DFT results

According to HSE06, ScPd2Mg2 (P-3m1) has a lowest optical phonon at the zone centre (negative if imaginary) of 117.7 cm⁻¹.